compound, symmetry, system, method, remark, formation energy [eV]
Ga3AlP3Sb, Pmm2, "neutral P interstitial, 32-atom cell, from the pure elements", r2SCAN, -, 3.31
W4V9, No. 166, "neutral W vacancy (16-fold site), 52-atom host supercell, V-rich regime", HSE06, doubtful: it includes the strain energy of another functional's geometry, 6.36
YScIn2N4, P2/m, "neutral N vacancy (next to 3 In, 2 Sc and 1 Y), 32-atom cell, from the pure elements", HSE06, doubtful: it includes the strain energy of another functional's geometry, 2.89
Re7U4Si6, No. 229, "neutral Si interstitial, 34-atom supercell, referenced to the pure elements", HSE06, doubtful: it includes the strain energy of another functional's geometry, 3.48
AuNb2Ta3, No. 123, "neutral antisite Nb on the Ta sublattice (next to 4 Au, 4 Nb and 6 Ta), 24-atom supercell, referenced to the pure elements", r2SCAN, -, -0.06
Ti3GaC, Cmmm, "neutral Ti interstitial, 30-atom cell, from the pure elements", r2SCAN+D3(BJ)-ATM, -, 2.38
Ni3Mg, No. 115, "neutral Ni vacancy (12-fold site), 24-atom host supercell, Mg-rich regime", PBEsol, -, 1.19
Sn3Ge3Si, No. 8, "neutral antisite Ge on the Si sublattice (site 1 of 2), 42-atom supercell, referenced to the pure elements", PBEsol, -, -0.20
NaBaScSi2O7, P21/m, "neutral O vacancy (site 2 of 5), 24-atom cell, from the pure elements", WC, doubtful: it includes the strain energy of another functional's geometry, 5.74
Sn5La2, No. 10, "neutral Sn vacancy (site 2 of 6), 28-atom host supercell, La-rich regime", r2SCAN, -, 0.06
Mn5Co6Si, Immm, "neutral O interstitial, 24-atom cell, from the pure elements", PBEsol, -, 0.30
W3TaS5Te3, No. 6, "neutral antisite Ta on the Te sublattice (site 2 of 3), 24-atom supercell, referenced to the pure elements", rVV10, -, 2.78
TcKO3, No. 11, "neutral O vacancy (4-fold site), 30-atom supercell, referenced to the pure elements", HSE06, doubtful: it includes the strain energy of another functional's geometry, 3.11
Ni4Pd4Pt, No. 139, "neutral Ni vacancy, 27-atom supercell, referenced to the pure elements", LDA, doubtful: it includes the strain energy of another functional's geometry, 1.72
Mo3Ru, Pm-3n, "neutral Mo-on-Ru antisite, 32-atom cell, Ru-rich", PET-OMat-S (machine-learned potential), -, 0.26
MoTa3, No. 2, "neutral antisite Ta on the Mo sublattice, 32-atom host supercell, Ta-rich regime", AM05, doubtful: it includes the strain energy of another functional's geometry, -0.08
YSc4AlN6, Pm, "neutral N vacancy (next to 6 Sc), 24-atom cell, from the pure elements", HSE06, doubtful: it includes the strain energy of another functional's geometry, 4.06
Pd6Sb2P, P31m, "neutral Pd vacancy (12-fold site), 27-atom cell, from the pure elements", r2SCAN+rVV10, -, 0.85
CuGe2P3, Cc, "neutral Ge-on-P antisite (site 2 of 3), 36-atom cell, from the pure elements", PET-OMAD-S (machine-learned potential), -, 0.45
NpCo2, Fd-3m, "neutral Np vacancy, 24-atom cell, Np-rich", r2SCAN, doubtful: it includes the strain energy of another functional's geometry, 0.05
Y3ZrIr8, Cm, "neutral Ir vacancy (site 2 of 4), 36-atom cell, from the pure elements", r2SCAN, -, 2.36
InSc2YN4, No. 65, "neutral interstitial O atom, 32-atom supercell, referenced to the pure elements", PBEsol, -, -0.11
ZnCdLa2As2O2, No. 115, "neutral O interstitial, 32-atom supercell, referenced to the pure elements", r2SCAN+rVV10, -, -2.01
Y8GeSe3S3, R-3m, "neutral S vacancy, 30-atom cell, from the pure elements", PET-OMat-S (machine-learned potential), -, 4.34
VNb4TaN6, No. 146, "neutral Ta vacancy, 48-atom supercell, referenced to the pure elements", r2SCAN+SOC, -, 2.61
Y3NO3, R-3m, "neutral Y vacancy (next to 2 N and 4 O), 28-atom cell, from the pure elements", MACE-MPA-0 (machine-learned potential), -, 8.16
WNb2TaS8, No. 44, "neutral antisite W on the Nb sublattice, 24-atom supercell, referenced to the pure elements", HSE06+D3(BJ), doubtful: it includes the strain energy of another functional's geometry, 0.82
GaFe4Ge3, No. 146, "neutral Ga vacancy, 32-atom supercell, referenced to the pure elements", MACE-MPA-0 (machine-learned potential), -, 1.51
NiRhIrHf, No. 47, "neutral antisite Ni on the Ir sublattice, 32-atom supercell, referenced to the pure elements", r2SCAN, -, 0.46
In2Zr8C3N3, No. 164, "neutral Zr vacancy (next to 6 N), 48-atom supercell, referenced to the pure elements", MS-PBEl, doubtful: it includes the strain energy of another functional's geometry, 3.62
InAuNiRh, No. 216, "neutral Ni vacancy, 32-atom supercell, referenced to the pure elements", HSE06, doubtful: it includes the strain energy of another functional's geometry, 0.24
Ga4Au3IrLa2, No. 115, "neutral Ga vacancy (site 1 of 3), 30-atom supercell, referenced to the pure elements", PBEsol, -, 1.57